First-principles data

Crystal	Space group	System	Theory	Result
rhombohedral Cd2Zn2S3Te(11-20)	R3m, rhombohedral	t_film = 10.1 Å	WC	calculated direct band gap 1.386 eV
monoclinic InGaAl2N4	C2/m, monoclinic	neutral Ga-on-In antisite, cell size N_atoms = 32	DFT (LDA)	calculated largest spacing between adjacent energy levels near the Fermi level 1.835 eV; calculated E_gap (HOMO-LUMO) 1.835 eV